Computed values

compound & symmetry & case & theory & remark & result \\
\hline
SRO (SrRuO₃) & P6₃mc & at a pressure of 15 GPa & r²SCAN & - & density of states within about 0.2 eV of the Fermi energy 0.672 states/eV per atom \\
Ca2MgAuN & P4/mmm & - & AM05 & - & density of states within about 0.2 eV of the Fermi energy 0.541 states/eV per atom \\
Cu₃AlTe₄ & I-42m & ε = +2% along [001], all other strain components zero & r²SCAN & - & density of states within about 0.2 eV of the Fermi energy 0.615 states/eV per atom \\
TaSn2S2Se4 & C2/m & +1.5% shear strain between [010] and [100] & r²SCAN+D3(BJ) & - & density of states within about 0.2 eV of the Fermi energy 0.184 states/eV per atom; energy relative to the unstrained structure 0.356 meV per atom; shear stress τ 0.310 GPa \\
Mn5Pd & P-3m1 & on the lattice of Co5Pd & HSE06 & - & density of states within about 0.2 eV of the Fermi energy 0.444 states/eV per atom; spin polarization P close to the Fermi level -13.05 %; largest on-site spin moment 3.532 Bohr magnetons \\
Sn₂Te₂Se & Cmc2₁ & - & r²SCAN & - & density of states within about 0.2 eV of the Fermi energy 0.485 states/eV per atom \\
MnFe₂Co₄Pt₂ & P3m1 & - & HISS & doubtful: the cells may be in different spin or electronic states, so their differences needn't come from the stated change & density of states within about 0.2 eV of the Fermi energy 0.282 states/eV per atom; spin polarization P close to the Fermi level -21.25 %; largest on-site spin moment 3.783 Bohr magnetons \\
Zr₂PtCo₃Si₄ & P-4m2 & - & SCAN & - & density of states within about 0.2 eV of the Fermi energy 0.438 states/eV per atom \\
Pt₄Ag₃Sn & I4/mmm & +2.4% biaxial strain parallel to (110), zero out-of-plane strain & HSE06 & doubtful: the k-mesh, or the interpolation on it, may be too coarse & density of states within about 0.2 eV of the Fermi energy 0.325 states/eV per atom \\
Fe5PtZnNi3 & P4mm & - & N12 & - & density of states within about 0.2 eV of the Fermi energy 0.679 states/eV per atom; spin polarization P close to the Fermi level -43.63 %; largest on-site spin moment 2.608 Bohr magnetons \\
Fe₂WCSn & P4/mmm & - & HISS & - & density of states within about 0.2 eV of the Fermi energy 0.197 states/eV per atom; spin polarization P close to the Fermi level -69.14 %; largest on-site spin moment 2.549 Bohr magnetons \\
Pb₃LaSe₄ & Cmmm & - & HSE06 & - & density of states within about 0.2 eV of the Fermi energy 0.276 states/eV per atom \\